Relaxed structures from a DFT study of the gas-phase oxidative addition RhH(PF3)3 + H2 → RhH3(PF3)3

They can include metastable forms and fragments. Learned potentials proposed many of the starting structures.

A free molecule (9 F, 3 H, 3 P and 1 Rh atoms, singlet), relaxed in ωB97X-D3(BJ):
16
pbc="F F F"
Rh 0.447 0.493 0.121
F -1.209 -1.194 2.422
P -1.078 0.19 1.714
F -2.586 0.44 1.408
F -0.95 1.083 2.978
F -2.33 0.937 -1.591
P -0.787 0.748 -1.715
F -0.773 -0.34 -2.832
F -0.473 1.987 -2.598
F 2.856 -1.667 0.118
P 1.33 -1.533 -0.143
F 0.842 -2.73 0.729
F 1.274 -2.222 -1.54
H 1.678 1.037 -0.714
H 1.496 0.721 1.285
H 0.264 2.049 0.358

An intermediate (9 F, 3 H, 3 P and 1 Rh atoms, singlet), relaxed in ωB97X-D3(BJ):
16
pbc="F F F"
Rh -0.035 -0.592 0.091
F 1.561 2.226 -0.22
P 1.766 0.714 0.091
F 2.617 0.857 1.389
F 2.927 0.425 -0.909
F -2.086 0.396 -2.184
P -0.673 -0.23 -1.967
F -0.817 -1.409 -2.984
F 0.143 0.749 -2.881
F -2.508 0.96 1.44
P -1.1 0.358 1.745
F -0.48 1.605 2.464
F -1.501 -0.453 3.021
H -1.385 -1.431 0.067
H 0.739 -2.021 0.839
H 0.834 -2.153 -0.002
